α-cristobalite SiO<sub>2</sub>(101) at a single-silanol coverage of 4.9 groups/nm², etch step (*O)3Si(CH3) + HCl(g) → (*O)3SiCl + CH4(g) (HCl replacing CH3), 1.63 nm² cell
functional: r2SCAN+rVV10
energy of the highest occupied state of the initial slab, referenced to vacuum: -7.98 eV
E<sub>LUMO</sub> − E<sub>vac</sub> of the slab before reaction: -1.35 eV
Δμ<sub>z</sub> per cell (TS − initial surface, z pointing out of the surface): -0.35 e Å

pristine Cu(111), ordered monolayer of the phosphonic acid C12H27O3P (R-PO(OH)2 → RPO3* + H2, R = dodecyl), 4.55 molecules per nm², 1 per cell
functional: r2SCAN+rVV10 on rev-vdW-DF2 geometries
remark: not checked against measurements
grafting energy per molecule from the vapour onto the ungrafted surface (favourable when negative): -1.88 eV
work function of the bare surface: 4.96 eV